Computed values

[r²SCAN+rVV10//rev-vdW-DF2] SiCl3OC(CH3)(CHC(CH3)(O))(ads) → SiCl2OC(CH3)(CHC(CH3)(O))(ads) + Cl(ads) on NiSi(111) (Ni/Si-terminated) (remark: the same calculation in rev-vdW-DF2 missed its lab check; a lower, chelated state may have been missed; the saddle is mainly another motion than the bond's breaking): activation barrier from the adsorbed reactant = 0.91 eV
[DFT (LDA)] TiO2:Al (rutile, 2 Al_Ti + 1 V_O in 8 f.u.), lowest arrangement found, (110) film strained 50% of the way to the lattice of IrO2, space group Cm (remark: not checked against measurements): calculated band gap = 2.2 eV
[CCSD(T)//ωB97X-D3(BJ)] removal of one bromine atom from an isolated InFBr molecule to leave InF (remark: not checked against measurements): bond dissociation energy at 0 K = 1.16 eV
[PBE0-D3(BJ)//ωB97X-D3(BJ)] the gas-phase silylation MoF5 + SiH4 → Mo(SiH3)F4 + HF (remark: not checked against measurements): reaction enthalpy at 298 K = 57.8 kJ/mol